DFT results

crystal; space group; system; theory; remark; result
Ir3Si; Pm-3m; on the lattice of Ni3Si; PBE; without LO-TO splitting; maximum zone-center phonon frequency (no LO-TO splitting) 408 cm^-1
trigonal Zn3SSeTe; P3m1; +1.5% biaxial strain in the (0001) plane, other dimensions held; PBE; -; effective mass of electrons 0.09 m_e